First-principles data

DFT (PBEsol) predicts that Mo2CoNiSi2 (molybdenum cobalt nickel silicide) [R-3m, #166] has an E_f of 0.03 eV atom⁻¹.

BLYP predicts that WV3O8 (tungsten vanadium oxide) [C2/m, #12] (remark: doubtful: it includes the strain energy of another functional's geometry) has an E_f of -2.41 eV atom⁻¹.

PW91 gives TaNbC [P3m1] (remark: doubtful: it includes the strain energy of another functional's geometry) an E_f of -0.63 eV atom⁻¹.

As measured, WSi2 (I4/mmm) has a formation enthalpy of -22.168 kcal/mol (298 K). DFT-LDA predicts that hexagonal WSi2 (remark: doubtful: it includes the strain energy of another functional's geometry) has an E_f of -0.36 eV atom⁻¹.

Measurements on NaI (rock salt, Fm-3m) find a formation enthalpy of -69 kcal/mol. PET-OMAD-S (machine-learned potential) predicts that NaI (sodium iodide) [Cmmm, #65] (remark: doubtful: it includes the strain energy of another functional's geometry) has an E_f of -1.26 eV atom⁻¹.

DFT-LDA predicts that ScMgSe2I [I-4m2, #119] (remark: doubtful: it includes the strain energy of another functional's geometry) has an E_f of -1.27 eV atom⁻¹.

DFT (PBEsol) predicts that the Zr-Cr-W-Re compound Zr2Cr2WRe [C2/m, #12] has an E_f of -0.17 eV atom⁻¹.

PET-OMat-S (machine-learned potential) gives Ag3Ca3P2As [P-6, #174] an E_f of -0.76 eV atom⁻¹.